intermetallic Sc5MnCu4 (P4/mmm, no. 123), (110) facet, t_film = 9.0 Å | HISS | magnetic moment: 0.2 μB/atom
intermetallic Ir4CoAl5 (P4/mmm, no. 123), (110) facet, t_film = 8.4 Å | LDA | magnetic moment: 0.0 μB/atom